We ran r²SCAN+rVV10 on a (331)-oriented surface of CuRh$_2$Ti (Fm$\bar{3}$m) and found that its workfunction is 4.47 eV. We ran r2SCAN on the (21-31) surface of MgAg6Zn6 (R-3) and found that its workfunction is 4.32 eV. We ran r2SCAN on a (301)-oriented surface of RhFe$_2$B$_2$ (P4/mbm) and found that its workfunction is 4.54 eV. When a (111)-oriented surface of Pt$_3$Rh (I4/mmm) is calculated with r2SCAN, the workfunction is 5.26 eV. We ran r²SCAN+rVV10 on the (100) surface of rock-salt YAs (Fm-3m) and found that its workfunction is 4.01 eV. When a (103)-oriented surface of CoFe$_4$V (P4/mmm) is calculated with r2SCAN, the workfunction is 4.80 eV. We ran r2SCAN on the (10-12) surface of hexagonal WSi2 (P6222) and found that its workfunction is 4.78 eV. As measured, WSi2 (I4/mmm) has a work function of 4.62 eV. We ran r2SCAN on a (1 0 3)-oriented surface of neodymium copper silicide (NdCu₂Si₂) (I4/mmm) and found that its workfunction is 4.01 eV.